First-principles data

Crystal; Space group; Functional; Remark; Pugh's ratio B/G; vl [km/s]; S-wave velocity VS [km/s]; Debye-averaged speed of sound [km/s]; θD [K]; Amorphous limit of the lattice thermal conductivity [W m-1 K-1]
YNi₂Al₅; Immm; r²SCAN; metallic, and in good metals electrons carry most of the heat; 1.61; 6.76; 3.94; 4.37; 515; 1.3